Simulation summary

Compound  Symmetry  System  Functional  Remark  CBM effective mass [m0]  experimental value
3R-molybdenum diselenide  -  -  DFT-LDA  -  0.53  MoSe2 (P63/mmc): electron mass 0.8 m_e (monolayer)
rhombohedral scandium indium gallium oxide Sc$_2$InGaO$_6$  R3, #146  -  vdW-DF-cx  -  0.43  -
orthorhombic yttrium gallium oxide Y$_3$GaO$_6$  Cmc2$_1$, #36  -  GLLB-SC  -  0.54  -
Hg2Mn3O8  C2/m  -  r²SCAN  doubtful  1.35  -
hexagonal yttria  P$\bar{3}$m1, #164  -  rSCAN  -  0.80  -
defect chalcopyrite CdIn2Te4  I-4  -  r²SCAN  -  0.13  electron mass 0.15 m_e (approximate, thermoelectric power)
trigonal Ba$_2$SrSi$_6$N$_2$O$_{12}$  P3, #143  under 3 GPa pressure  r²SCAN  -  0.53  -
Li2PbNb2O7  I4/mmm  -  GGA-PBE  -  0.45  -
hexagonal HfSiC$_2$  P6$_3$mc, #186  -  GGA-PBE  -  0.33  -
orthorhombic Al$_2$SiO$_5$  Pnma, #62  same cell size and shape as Ga$_2$SiO$_5$  PBE+D4  -  0.40  -
SrAl2ZrO6  R32  -  GGA-PBE  -  1.82  -
ScBN2  Pmm2  -  rev-vdW-DF2  -  0.53  -